First-principles data

Crystal, System, Theory, Remark, "Free-surface segregation energy from an interstitial site in bulk CuAl2 (negative if bound), solute on the TaN fracture surface [eV]"
interstitial B at the coincidence interface of Al-terminated θ-CuAl2(001) with N-terminated WC-type TaN(0001), "one solute atom per 1.08 nm², matched at 3:15 surface cells, rotated by 15°, TaN strained by 0.1% and -3.7%", r2SCAN meta-GGA, "not checked against measurements; an idealized interface, with no sites tried inside the TaN; may depend strongly on the coverage; the conductor would break within itself first; the fracture surfaces are metastable", -2.97